Simulation summary

At the r2SCAN+rVV10 shifted to the HSE06 gap level, Fr2US3 (No. 12) shows a calculated onset–gap separation (E_onset − E_gap) of 0.17 eV, a direct absorption edge (α = 10 μm⁻¹) of 3.91 eV, an α at 589 nm (direct transitions only) of 0.00 per μm and an ideal solar cell efficiency for a 0.5 μm thick absorber with direct absorption only of 9.9 %. According to r2SCAN, rhodium triarsenide (No. 204) has a Rh-4d N(EF) per eV per Rh atom of 0.011, an As-4s N(EF) per eV per As atom of 0.002 and an As-4p N(EF) per eV per As atom of 0.003. According to r2SCAN+rVV10, Ba6SbI5 (No. 12) has a Ba 5p orbital occupancy per atom of 6.0, a band center ε_5p − EF of occupied Ba states of -15.13 eV, a Sb 5s orbital occupancy per atom of 1.8, a band center ε_5s − EF of occupied Sb states of -9.05 eV, a Sb 5p orbital occupancy per atom of 4.9 and a band center ε_5p − EF of occupied Sb states of -2.30 eV. At the HSE06 level, C8H18ClLiN2O4 (No. 43) shows a calculated electronic band gap of 6.18 eV. According to r2SCAN, RbPdU2S4 (No. 63) has a magnetization of 0.30 T and a spin polarization ratio at the Fermi level of 100 %. According to r2SCAN, TlGaGeF6 (No. 5) has an electric field gradient Vzz at Ge of -12.3 ×10²¹ V/m², an asymmetry parameter of the electric field gradient at Ge of 0.50, a Ge quadrupolar coupling constant CQ (absolute value) of 58.5 MHz and a highest ν_NQR(Ge) of 9.56 MHz. According to HSE06, TlAgMnBr5 (No. 15) has a calculated electronic band gap of 0.00 eV. According to HSE06, C10H10CdCl4N2 (No. 15) has a calculated electronic band gap of 2.94 eV. According to HSE06, BiIrS2 (No. 156) has a bandgap calculated with spin–orbit coupling (SOC) of 0.00 eV. According to r2SCAN, Ba2MgAgZn2 (No. 72) has a Ba 5p orbital occupancy per atom of 6.0, a band center ε_5p − EF of occupied Ba states of -14.26 eV, an Ag 4d orbital occupancy per atom of 9.9, a band center ε_4d − EF of occupied Ag states of -4.94 eV, a Zn 3d orbital occupancy per atom of 10 and a band center ε_3d − EF of occupied Zn states of -7.27 eV. At the r2SCAN+rVV10 level, Pd2SI2 (I41/amd) shows a Pd 4d orbital occupancy per atom of 9.0, an occupied Pd 4d band centre relative to the VBM of -2.47 eV, a S 3p orbital occupancy per atom of 4.4, an occupied S 3p band centre relative to the VBM of -4.12 eV, an I 5p orbital occupancy per atom of 5.1 and an occupied I 5p band centre relative to the VBM of -2.52 eV. At the r2SCAN+rVV10 level, Ba4AgZn (No. 123) shows a width of the energy range where the principal components of Re ε differ in sign of 0.00 eV and a mean ε2 over 800–2500 nm (interband only, no Drude term) of 24. According to r2SCAN, Cs2Bi(CO3)2 (No. 12) has a separation of the two highest valence bands in the VBM spin channel of 1.20 eV. At the r2SCAN level, TbCuAl (No. 189) shows an avg. Bader vol. (Tb) of 17.7 Å³, an avg. Bader vol. (Cu) of 22.7 Å³ and an avg. Bader vol. (Al) of 16.6 Å³. At the r2SCAN level, Sc2Rh5B4 (No. 69) shows an unscreened intraband plasma energy of 3.26 eV, a smallest principal Drude plasma energy ħω_p of 2.69 eV, a lowest volume plasmon energy Ep of 13.59 eV, a plasmonic quality factor −ε1/ε2 at 633 nm of 0.03, a solar absorptance at zero transmittance of 45 % and a visible light transmittance of a 10 nm film of 24 %. According to r2SCAN shifted to the HSE06 gap, CdSiN2 (No. 122) has a direct absorption edge (α = 1 μm⁻¹) of 3.67 eV, a calculated onset–gap separation (E_onset − E_gap) of 0.66 eV, a direct absorption edge (α = 10 μm⁻¹) of 4.54 eV, an α at 589 nm (direct transitions only) of 0.00 per μm and an ideal solar cell efficiency for a 0.5 μm thick absorber with direct absorption only of 0.5 %. At the HSE06 level, Ba3MnMo2O9 (C2) shows a calculated electronic band gap of 0.88 eV. According to r2SCAN, CaLa2S2F4 (No. 139) has a La quadrupolar coupling constant CQ (absolute value) of 15.1 MHz, a highest ν_NQR(La) of 3.24 MHz, an electric field gradient Vzz at S of -2.11 ×10²¹ V/m², an asymmetry parameter of the electric field gradient at S of 0.00, a S quadrupolar coupling constant CQ (absolute value) of 3.53 MHz and a highest ν_NQR(S) of 1.77 MHz. At the r2SCAN+U level, CoTaNbO6 (No. 102) shows a max. atomic-sphere spin moment ms of 2.62 μB and a min E(other magnetic orders) − min E(altermagnetic orders) of -3.5 meV per magnetic atom. At the r2SCAN level, Ni2RhGa (No. 119) shows a NN Ni–Ga separation of 2.54 Å, a Ni–Ni nearest-neighbor distance of 2.54 Å and a NN Ni–Rh separation of 2.54 Å. At the r2SCAN level, CuCrZrSe4 (No. 74) shows a Cu 3d orbital occupancy per atom of 9.7, an occupied Cu 3d band centre relative to the VBM of -2.04 eV, a Cr 3d orbital occupancy per atom of 4.7, an occupied Cr 3d band centre relative to the VBM of -2.58 eV, a Zr 4d orbital occupancy per atom of 2.6 and a Se 4p orbital occupancy per atom of 4.7. According to r2SCAN, LuPdZn (No. 189) has an electric field gradient Vzz at Lu of 3.05 ×10²¹ V/m², an asymmetry parameter of the electric field gradient at Lu of 0.37, a Lu quadrupolar coupling constant CQ (absolute value) of 257 MHz, a highest ν_NQR(Lu) of 54.4 MHz, an electric field gradient Vzz at Zn of -0.94 ×10²¹ V/m² and an asymmetry parameter of the electric field gradient at Zn of 0.89. At the r2SCAN+U level, K3CaNp2O9 (No. 156) shows an electric field gradient Vzz at Ca of -0.35 ×10²¹ V/m², an asymmetry parameter of the electric field gradient at Ca of 0.00, a Ca quadrupolar coupling constant CQ (absolute value) of 0.343 MHz and a highest ν_NQR(Ca) of 0.074 MHz. According to r2SCAN, SrCa4Pt2 (P21/m) has a DOS at EF of 0.42 per eV per atom.